tetragonal O2Rb2Zn in I4/mmm by EV93 → mean electron effective mass 0.60 m_e
orthorhombic ordered In0.25Al0.25Ga0.5Sb in Amm2 by r²SCAN+D4 (remark: doubtful) → mean electron effective mass 0.05 m_e
RbBe3ZnPAs2 in Pmm2 by GGA-PBEsol → mean electron effective mass 0.25 m_e
monoclinic Ga6SSe5 in Cm by DFT-LDA → mean electron effective mass 0.11 m_e